compound; space group; system; theory; remark; result
ferroelectric o-phase (Pca21) ZrO2 (111) layer between two grounded Ru (0001) contacts; -; 8 cation planes thick, hcp Ru strained to fit the film, abrupt single-domain model, polarization counted from cubic fluorite, planes counted from the interface that the polarization points away from; r2SCAN+rVV10; not checked against measurements; "DOS at the Fermi level in cation layer 7 0.0055 per eV per cation; DOS at the Fermi level in cation layer 8 0.11 per eV per cation"
the reaction AlH(CH3)2* → AlH(CH3)* + CH3* on Al-terminated Al3Ti(110) precovered with 3.6 CH3CH(CH3)O per nm²; -; 1.4 nm² cell; RPBE//rev-vdW-DF2; "the layer rearranges into a higher form than its reference, and a lower one may exist; only an estimate, as no saddle converged"; "activation energy of the reverse reaction from the separately adsorbed products 0.69 eV; ETS relative to the gas-phase reactant 0.41 eV"
Mo; Im-3m; B-N pair (interstitial B and interstitial N), 108-site supercell; PBEsol on rescaled r2SCAN geometries; "not checked against measurements; the interaction reaches far, so further shells and periodic images may matter; only an order of magnitude, with no vibrational entropy"; "log₁₀ Keq for the pairing reaction X + Y ⇌ XY at 100 °C (dilute limit, concentrations normalized per host atom) 6.3; log₁₀ Keq for the pairing reaction X + Y ⇌ XY at 400 °C (dilute limit, concentrations normalized per host atom) 3.8"
amorphous 1:3:6 indium-gallium-zinc oxide; -; "Ga atom (bonded to 4 O and 1 H; to 4 O without the defect; 1.90 Å from the defect) at an O vacancy with one H 4.0 Å away (charge -1; as H on metal; the missing O was bonded to 2 Ga and 2 Zn; the metals nearest to the vacant site are Ga at 1.3 Å, Zn at 1.8 Å, Zn at 2.0 Å, Zn at 3.1 Å and Ga at 3.6 Å)"; DFT-r2SCAN; "not checked against measurements; a learned potential made the glass; metals trap two of the electrons, and in HSE06 such forms are almost never as stable as charge +1; includes a lasting rearrangement of the glass; without the cell's charged background, about 0.2 eV higher per unit of positive charge; with the core hole its sign may differ"; "initial-state chemical shift of the Ga 1s binding energy from its mean in the defect-free film -0.34 eV; change in the atom's initial-state Ga 1s binding energy on introducing the defect -0.05 eV"
a-InGaZnO4 obtained at a quenching rate of 3 K ps⁻¹; -; "O atom (bonded to 2 In, 1 Ga and 1 Zn; 3.96 Å from the defect) at interstitial H (charge -1; as a hydroxyl; nearest metals Zn at 2.5 Å, In at 2.6 Å, In at 2.7 Å, In at 2.7 Å and In at 2.7 Å)"; DFT-r2SCAN; "not checked against measurements; a learned potential made the glass; metals trap two of the electrons, and in HSE06 such forms are almost never as stable as charge +1; includes a lasting rearrangement of the glass; without the cell's charged background, about 0.2 eV higher per unit of positive charge; with the core hole its sign may differ"; "initial-state chemical shift of the O 1s binding energy from its mean in the defect-free film -0.09 eV; change in the atom's initial-state O 1s binding energy on introducing the defect -0.15 eV"
near-interface H interstitial at coherently strained Al0.5Ga0.5N on GaN(0001); -; 6.3 Å into the Al0.5Ga0.5N from interface 1, the Ga face, (0001), of GaN against Al0.5Ga0.5N, bonded to 1 Ga + 1 N at charge +1, bonded to 2 Al + 1 Ga at charge -1; DFT-HSE06; "one site in one model; a metastable level; the H stays a proton, with its electrons on the stack's own atoms; its depth differs with its charge; this method missed its lab check; includes rebonding"; "Franck–Condon (vertical) charge transition level, -1 → 0, above the GaN valence band edge 0.87 eV; E(q = 0, geometry of q = -1) − E(q = 0, relaxed geometry) 1.05 eV; mass-weighted distortion ΔQ (0/-1) 5.5 amu^½ Å"
hexafluoroacetylacetone (enol) adsorbed on hydroxylated wurtzite ZnO(0001), with 5.6 bridging OH per nm²; -; coverage 0.92 per nm², intact; r2SCAN+rVV10; "not checked against measurements; the slab has an unscreened polarization field; a bond of the surface opens"; E_ads (negative for stable adsorption) -2.50 eV
Ta2C; P-3m1; Ca diffusion via vacancies, on Ta's site, paired with a vacancy of Ta; DFT-r2SCAN; -; "magnetic moment of Ca at the transition state 0 Bohr magnetons; relaxation volume ΔV_rel at the transition state 4.0 Å³; d_min(Ca-C) at the TS 2.37 Å; d_min(Ca-Ta) at the TS 2.88 Å"